{"compound": "TiNI", "space_group": "R-3m", "method": "r2SCAN+D4", "interlayer sliding barrier [meV/Å^2]": 0.70, "sliding energy barrier (higher value if there are two interlayer gaps) [meV/Å^2]": 0.70}
{"compound": "1T-SnSe2", "space_group": "P-3m1", "method": "optB86b-vdW", "interlayer sliding barrier [meV/Å^2]": 2.96, "sliding energy barrier (higher value if there are two interlayer gaps) [meV/Å^2]": 2.96}